{"compound": "VW2N3", "space_group": "R32, No. 155", "system": "neutral tungsten-on-vanadium antisite, calculated in a cell of 24 atoms", "method": "RPBE", "density of states within about 0.4 eV of the Fermi level [states/eV per atom]": 0.500}
{"compound": "BiSbTe3", "system": "two-dimensional (2D) nanosheet", "method": "DFT (PBEsol)", "ionization energy [eV]": 5.13}